DFT results

An O atom (bonded to 1 In, 1 Ga and 1 Zn; 3.15 Å from the defect) at an O vacancy (charge 0; the missing O was bonded to 1 In, 1 Ga and 2 Zn; nearest metals Ga at 1.6 Å, Zn at 1.8 Å, In at 2.2 Å, Zn at 2.6 Å and Ga at 3.5 Å) in amorphous InGaZnO4 of low density (5.53 g/cm³) was studied in HSE06 on r2SCAN geometries (remark: such values missed their lab check; a learned potential made the glass), where its C_Q(¹⁷O) equals 5.40 MHz.